solution-phase reaction HF + Ge(OH)3(NH2) → NH3 + GeF(OH)3 (solvent: water), undissociated molecules at 1 mol/L in pure water, no explicit solvent
functional: PBE0-D3(BJ)/SMD//B3LYP-D4
remark: checked against only a few measurements; the continuum hydrates HF too weakly
Gibbs free energy of reaction at 25 °C: -41.6 kJ/mol

solution reaction HF + Ta(O)(OH)2(OTa(O)(OH)2) → Ta(O)F(OH)2 + Ta(O)(OH)3 (solvent: water), undissociated molecules at 1 mol/L in pure water, no explicit solvent
functional: ωB97M-V/SMD//B3LYP-D4
remark: checked against only a few measurements; the continuum hydrates HF too weakly
Gibbs free energy of reaction at 25 °C: -27.2 kJ/mol
ΔE_elec of reaction: -15.5 kJ/mol

solution-phase reaction HF + Al(OH)2(SbH2)(H2O) → AlF(OH)2(H2O) + SbH3 (solvent: water), undissociated molecules at 1 mol/L in pure water, no explicit solvent
functional: DLPNO-CCSD(T)/CBS//B3LYP-D4 plus ωB97M-V/SMD solvation
remark: checked against only a few measurements; the continuum hydrates HF too weakly
Gibbs free energy of reaction at 25 °C: -141.2 kJ/mol

solution-phase reaction CH3C(O)OOH + SiH(OH)2(SiH3) → CH3COOH + SiH(OH)2(OSiH3) (solvent: water), undissociated molecules at 1 mol/L in pure water, no explicit solvent
functional: ωB97M-V/C-PCM//B3LYP-D4
remark: checked against only a few measurements
Gibbs free energy of reaction at 25 °C: -552.8 kJ/mol

the aqueous reaction H2O2 + Si(SiH3)2(OSiH3)2 → H2O + Si(SiH3)(OSiH3)3, undissociated molecules at 1 mol/L in pure water, no explicit solvent
functional: LC-ωPBE-D3(BJ)/SMD//B3LYP-D4
remark: checked against only a few measurements
Gibbs free energy of reaction at 25 °C: -537.9 kJ/mol

solution-phase reaction HF + SiH(OH)2(SiH3) → SiHF(OH)2 + SiH4 (solvent: water), undissociated molecules at 1 mol/L in pure water, no explicit solvent
functional: LC-ωPBE-D3(BJ)/SMD//B3LYP-D4
remark: checked against only a few measurements; the continuum hydrates HF too weakly
Gibbs free energy of reaction at 25 °C: -153.0 kJ/mol

solution-phase reaction H2O2 + GeF3(SnH3) → H2O + GeF3(OSnH3) (solvent: water), undissociated molecules at 1 mol/L in pure water, no explicit solvent
functional: PBE0-D3(BJ)/SMD//B3LYP-D4
remark: checked against only a few measurements
Gibbs free energy of reaction at 25 °C: -307.5 kJ/mol

reaction in water with reactants Si(OH)2(CH3)2 and H3PO4 and products Si(OH)(CH3)2(OP(O)(OH)2) and H2O, undissociated molecules at 1 mol/L in pure water, no explicit solvent
functional: PBE0-D3(BJ)/SMD//B3LYP-D4
remark: checked against only a few measurements
Gibbs free energy of reaction at 25 °C: -4.0 kJ/mol

solution-phase reaction HF + SiH2(OH)(SiH3) → SiH2F(SiH3) + H2O (solvent: water), undissociated molecules at 1 mol/L in pure water, no explicit solvent
functional: r²SCAN-D4/SMD//B3LYP-D4
remark: checked against only a few measurements; the continuum hydrates HF too weakly
Gibbs free energy of reaction at 25 °C: -33.4 kJ/mol

the aqueous reaction CH3C(O)OOH + Si(OH)(NH2)(SiH3)2 → CH3COOH + Si(OH)(NH2)(SiH3)(OSiH3), undissociated molecules at 1 mol/L in pure water, no explicit solvent
functional: DLPNO-CCSD(T)/CBS//B3LYP-D4 plus ωB97M-V/SMD solvation
remark: checked against only a few measurements
Gibbs free energy of reaction at 25 °C: -549.8 kJ/mol

solution-phase reaction H2O + Si(OH)(OSiH3)(NHSiH3)2 → SiH3(OH) + Si(OH)2(NHSiH3)2 (solvent: water), undissociated molecules at 1 mol/L in pure water, no explicit solvent
functional: DLPNO-CCSD(T)/CBS//B3LYP-D4 plus ωB97M-V/SMD solvation
remark: checked against only a few measurements
Gibbs free energy of reaction at 25 °C: 9.5 kJ/mol

aqueous reaction CH3C(O)OOH + H16Si10 (SMILES [SiH2]1[SiH]2[SiH2][SiH]3[SiH2][SiH]1[SiH2][SiH]([SiH2]2)[SiH2]3) → CH3COOH + H16OSi10 (SMILES O[SiH]1[SiH]2[SiH2][SiH]3[SiH2][SiH]([SiH2]2)[SiH2][SiH]1[SiH2]3), undissociated molecules at 1 mol/L in pure water, no explicit solvent
functional: ωB97M-V/C-PCM//B3LYP-D4
remark: checked against only a few measurements
Gibbs free energy of reaction at 25 °C: -400.5 kJ/mol